Within PBE, NaBiNb2O6 in P4mm is found to have a ΔE<sub>f</sub> of -2.1 eV/atom.
Ag<sub>2</sub>CuAl in Pmm2, No. 25 was studied in PBE+SOC (remark: doubtful: it includes the strain energy of another functional's geometry), where its ΔE<sub>f</sub> equals -0.1 eV/atom.
Within PBEsol, Ti<sub>2</sub>Si<sub>3</sub>C<sub>5</sub> in R3m, No. 160 is found to have a ΔE<sub>f</sub> of -0.2 eV/atom.
Within PBE, InWAs<sub>3</sub> in R-3c, No. 167 (remark: doubtful: it includes the strain energy of another functional's geometry) is found to have a ΔE<sub>f</sub> of 0.2 eV/atom.